{"formula": "KTh2Si6", "sg": "P6/mmm", "case": "(0001) surface", "xc": "DFT (PBE)", "workfunction [eV]": 1.59}
{"formula": "ZrCu2Cl6", "sg": "C2", "xc": "r2SCAN meta-GGA", "E_f [eV atom⁻¹]": -1.41}